First-principles data

GGA-PBE run on Na2HCl (space group C2/m), S substituting for Cl, under +0.5% of biaxial strain in the (10-10) plane ({211} on the underlying cubic axes), 1 in 9 finished: substitution energy = 3.3 eV
PET-OMAD-S+D3(BJ) (machine-learned potential) run on tetragonal ordered CdSe₀.₅Te₀.₅ (space group No. 115), neutral Te antisite on the Se site, relative to the pure elements, supercell of 32 atoms finished: defect formation energy = 0.4 eV